Simulation summary

| Compound | Symmetry | Method | Calculated energy gap [eV] |
|---|---|---|---|
| Cu2MgGeTe4 | I-42m, no. 121 | HSE06 hybrid DFT | 0.87 |